DFT results

[r²SCAN+rVV10] Mo_2/H:Si(100)-(2×1), each dimer atom singly H-capped, lowest-energy structure found, surface reactions included (remark: this method missed its lab check; it reacts with the surface, and a lower structure may well be missing): energy per atom above the bulk-metal reference = 2.88 eV, mean adsorption energy per atom relative to free atoms (positive = exothermic) = 3.10 eV
[RPBE] adsorbed rhodium cluster of 4 atoms on the clean Ti-terminated TiN(111) surface, putative global minimum, unreacted with the surface (remark: the same calculation in r2SCAN+rVV10 missed its lab check; a larger cell may hold a lower, longer shape; the slab's magnetism may be an artefact): energy per atom above the bulk-metal reference = -0.85 eV, mean adsorption energy per atom relative to free atoms (positive = exothermic) = 5.84 eV, E_2 + E_2 − EN (adsorbed clusters, N the total number of atoms) = 0.25 eV
[DFT (PBEsol)] a 3-atom Ni cluster on bare monoclinic HfO2(-111), lowest form found, unreacted with the surface (remark: the same calculation in r2SCAN+rVV10 missed its lab check; a cluster changed between flat and heaped in this method; the heaped form may be barely stable, or a saddle): energy per atom above the bulk-metal reference = 1.94 eV, mean adsorption energy per atom relative to free atoms (positive = exothermic) = 3.52 eV
[r²SCAN+rVV10] a 3-atom Co cluster on bare β-Si3N4(0001), lowest form found, unreacted with the surface (remark: this method missed its lab check; a much lower form may have been missed; the surface is metastable, as it has a lower form; the reference is hcp Co, though this method puts fcc lower): energy per atom above the bulk-metal reference = 0.35 eV
[RPBE] 4-atom Au cluster on Ru(0001), with a full layer of H in fcc hollows, putative global minimum, unreacted with the surface (remark: the same calculation in r2SCAN+rVV10 missed its lab check): energy per atom above the bulk-metal reference = 0.61 eV, mean adsorption energy per atom relative to free atoms (positive = exothermic) = 1.84 eV